| formula | symmetry | system | theory | average nearest-neighbor outward relaxation at the defect site [Å] | displacement d_max of the most displaced host atom [Å] |
|---|---|---|---|---|---|
| AuI4O12Rb | P1 | neutral oxygen vacancy (V_O) (site 3 of 6), supercell of 36 atoms | HSE06 | -0.208 | 0.386 |